DFT results

| Formula | Symmetry | Case | Theory | Relaxation volume Ω_rel of an interstitial sodium atom [Å3] | Change in total magnetic moment of the cell on adding one Na atom [μ_B] |
|---|---|---|---|---|---|
| Nb2Mo2O11 | P2_1/c | Na interstitial defect (Na_i) | r2SCAN | 0.0 | 0.00 |